1. aqueous cleavage of the Si-O bond of Si(CH2NH2)(OH)2-OSiH3 (a cluster model of a low-k film or a silane's monolayer) by OH⁻, 3 further explicit waters, etchant at 1 mol/L, associative path: PBE0-D3(BJ)/SMD//B3LYP-D4 (remark: this method missed its lab check; the change with temperature is unreliable) base-10 logarithm of the per-bond Eyring rate in s⁻¹ at 80 °C and an etchant concentration of 1 mol L⁻¹ 3.1
2. H interstitial in a stack of monoclinic HfO2(010) between two W(110) electrodes, 3.8 Å inside the electrode from interface 1, 9.4×10¹³ per cm²: DFT-PBEsol (remark: one site in one model) Q_Bader(H) -0.51 e
3. cassiterite (stannic oxide), P(Sn), charge +1, no free-carrier scattering, 1e20 defects/cm³, averaged over directions: HSE06 (partly with r2SCAN force constants) + T-matrix and Boltzmann transport (remark: the same calculation in r2SCAN missed its lab check on dopants that give free carriers; the defect's scattering is probably a little low) lattice thermal conductivity κL at 200 K 54.6 W m⁻¹ K⁻¹, lattice thermal conductivity κL at 400 K 27.3 W m⁻¹ K⁻¹, lattice thermal conductivity κL at 600 K 18.3 W m⁻¹ K⁻¹
4. non-crystalline Si3N4 with 4.3 surface NH2 and 4.3 surface NH per square nanometer, reaction [C2H3O2]* + Hf(OiPr)4 → OiPr* + [C2H3O2]Hf(OiPr)3 (Hf(OiPr)4 = tetraisopropoxohafnium) at a full inhibitor layer of acetic acid (bound by AcOH + NH2* → C2H3O2* + NH3; 4.3 per nm²), 1.16 nm² cell: r2SCAN+rVV10 (remark: not checked against measurements; its edge-sharing tetrahedra may be unusually reactive; one patch of a glass that a learned potential made; the slab has a lower form) apparent activation energy relative to the separated reactants 1.29 eV, E(adsorbed products) − E(separated reactants) -0.17 eV, ΔE, separated reactants → separated products -0.42 eV
5. the (021) twin boundary in monoclinic HfO2: DFT-r2SCAN (remark: not checked against measurements) specific grain boundary energy 1.268 J/m², ΔV/A 0.18 Å
6. wurtzite gallium(III) nitride, H(i), charge 0, spin 1/2, about C3v symmetry, nucleus: Ga with 4 N at 1.95 to 1.98 Å and 1 H at 2.05 Å, 2.05 Å from the atom with the most spin, mean of 3 alike: DD-PBE0 on HSE06 geometries (remark: this charge is never the stable one; the isotropic part lacks core polarization) Fermi contact term for ⁶⁹Ga -73.9 MHz, axial hyperfine coupling constant b of ⁶⁹Ga (with A∥ = a + 2b) 3.73 MHz
7. amorphous InGaZnO4 surface with an OH density of 6.9 nm⁻², reaction HfCl4 → HfCl4* (between the inhibitors) at a full inhibitor layer of (dimethylamino)trimethylsilane (bound by SiMe3(NMe2) + H* → SiC3H9* + C2H7N; 3.4 per nm²), less one molecule per cell,, 1.16 nm² cell: r2SCAN+rVV10 (remark: not checked against measurements; one patch of a glass that a learned potential made; the slab has a lower form) E(adsorbed products) − E(separated reactants) -2.24 eV
8. [Hg(C3H4N2)(OH)(H2O)]⁺(aq), T-shaped, singlet, ligand bound by 1 ring N, protonated at ring N; ligand, in any protonation state: pyrazole: B3LYP-D4/C-PCM with no outer waters internuclear distance between the most positively charged H and the O bonded to it 0.970 Å, zero-point vibrational energy (ZPVE) 286.5 kJ mol⁻¹, Hg coordination number 3
9. Os + Au system (two neutral atoms in free space), lowest electronic state found: scalar-relativistic r2SCAN energy difference ΔE between the second-lowest and lowest electronic configurations found at a separation of 0.45 Å 0.30 eV, energy difference ΔE between the second-lowest and lowest electronic configurations found at a separation of 0.5 Å 0.49 eV, energy difference ΔE between the second-lowest and lowest electronic configurations found at a separation of 0.6 Å 0.29 eV, energy difference ΔE between the second-lowest and lowest electronic configurations found at a separation of 0.7 Å 0.22 eV, energy difference ΔE between the second-lowest and lowest electronic configurations found at a separation of 0.8 Å 0.59 eV, energy difference ΔE between the second-lowest and lowest electronic configurations found at a separation of 0.9 Å 0.93 eV
10. reactant complex of the gas-phase oxidative addition Ir(acac) + HI → IrH(acac)I, singlet; acac: acetylacetonate: PW6B95-D3(BJ)//ωB97X-D3(BJ) (remark: not checked against measurements) relative enthalpy at 298 K (vs. separated reactants) -118.7 kJ mol⁻¹
11. Si(100)(2×1)-H, one H atop each dimer atom, etch step (*Si)2Si(OH)2 + H2O(g) → (*Si)Si(OH)3 + *SiH (H2O breaking the Si-Si back bond; once the site has reacted with 1 H2O), 1.18 nm² cell: r2SCAN+rVV10 ΔE_ZPE for the barrier measured from the adsorbed state -0.03 eV, ΔZPE‡ (separated reactants → TS) 0.08 eV, ZPE correction to E_ads before reaction 0.11 eV, difference in zero-point vibrational energy between the product and the separated reactants 0.03 eV
12. first intermediate in the aqueous cleavage of the Si-As bond of Si(OH)3-AsH2 (a cluster model of arsenic-doped silicon) by OH⁻, 3 further explicit waters, etchant at 1 mol/L, associative path; at this point: adduct: B3LYP-D4/C-PCM r(Si–As_leaving) 2.592 Å
13. niobium disilicide (space group P6_222, hexagonal), off-center N on the Nb site: DFT-PBEsol (remark: not checked against measurements) formation energy relative to the most stable N site in the extreme Nb-rich limit, where a native defect has zero formation energy 3.80 eV, formation energy relative to the most stable N site in the extreme Si-rich limit, where a native defect has zero formation energy 0.00 eV, ΔEf relative to the most stable N site (midpoint chemical potentials) 1.62 eV
14. Ir(111), with a quarter layer of O in fcc hollows (2×2), after adsorbing 15.7 Cl per nm², 1.02 nm² cell: r2SCAN+rVV10 (remark: a rebuilt layer, which a real surface needn't reach; from a provisional projection) mean ICOHP of the intact back bonds to Ir, O before the modification (lifted surface Ir bonded to 4 Cl of the added atoms) -2.79 eV, mean ICOHP of the intact back bonds to Ir, O after the modification (lifted surface Ir bonded to 4 Cl of the added atoms) -2.48 eV
15. F + Al system (two neutral atoms in free space), lowest electronic state found, classical scattering by the repulsive part of the potential, by centre-of-mass energy: scalar-relativistic MP2 (remark: not checked against measurements) momentum transfer cross-section σmt at a collision energy of 100 eV 2.11 Å², momentum transfer cross-section σmt at a collision energy of 300 eV 1.10 Å², momentum transfer cross-section σmt at a collision energy of 1000 eV 0.454 Å², momentum transfer cross-section σmt at a collision energy of 3000 eV 0.181 Å²
16. Cl-substituted, OH-terminated amorphous SiO2 (rearranged, 4.1 OH nm⁻² replaced), reaction OH(surface) + 1/2 Cl2(g) → Cl(surface) + 1/2 O2(g) + 1/2 H2(g), 1.45 nm² cell: r2SCAN+rVV10 (remark: not checked against measurements; a rebuilt layer, which a real surface needn't reach; one patch of a glass that a learned potential made) mean differential reaction energy over the range from zero to this coverage 1.75 eV
17. C dangling bond (backed by three Si, a C adatom over a second-layer C) near the interface of SiO2 on the polar faces of 4H-SiC (model 2), 0.4 Å into the amorphous SiO2 from interface 1, the Si face, (0001), of 4H-SiC against SiO2: HISS (remark: one site in one model; the same calculation in HSE06 missed its lab check) U_eff (q = 0) 1.03 eV
18. copper (space group Fm-3m, cubic), in uniaxial strain normal to (100), lateral lattice held: DFT-r2SCAN minimum eigenvalue of the acoustic tensor at 12% tensile strain 2.1 GPa, minimum eigenvalue of the acoustic tensor at 15% tensile strain -1.5 GPa
19. bcc molybdenum, V(Mo)-Pd(Mo), in the lowest form on its migration path: DFT-r2SCAN (remark: the same calculation in PBEsol missed its lab check) Ω_rel -6.7 Å3
20. C + Au system (two neutral atoms in free space), lowest electronic state found, relative to the separate atoms: scalar-relativistic PBE0 (remark: not checked against measurements) V(r = 0.2 Å) 7469.9 eV, V(r = 0.25 Å) 4608.9 eV, V(r = 0.3 Å) 3019.1 eV, V(r = 0.35 Å) 2037.5 eV, V(r = 0.4 Å) 1416.9 eV, V(r = 0.45 Å) 1015.8 eV
21. a single Mo adatom on Ru(0001) under 3% of biaxial compression: DFT-PBEsol (remark: the same calculation in r2SCAN+rVV10 missed its lab check on metal adatoms) Eb of the adatom relative to the free atom (negative = bound) -5.862 eV
22. the gas-phase reaction TaMe2 → TaMe + Me: ωB97M-V//PBE0-D3(BJ) (remark: a ground state's spin is unsure) BDE_298 297.5 kJ mol⁻¹, Gibbs free energy change of the reaction at 298 K and 1 bar 257 kJ mol⁻¹, Gibbs free energy change of the reaction at 500 K and 1 bar 230 kJ mol⁻¹, Gibbs free energy change of the reaction at 700 K and 1 bar 203 kJ mol⁻¹
23. gaseous In(dmae), name: (2-dimethylaminoethoxo)indium: CCSD(T)//ωB97X-D3(BJ) (remark: not checked against measurements) IP_vert 7.87 eV, adiabatic ionization potential 7.62 eV
24. 3L WS2 (AbA/CaC/AcA), sites lettered from the bottom, anions in capitals: DFT (LDA) (remark: not checked against measurements) lattice parameter fixed to that of the isolated monolayer 3.131 Å, ΔV (top vacuum − bottom vacuum) 79.3 mV, OOP 2D polarization (positive when pointing up) 0.702 pC/m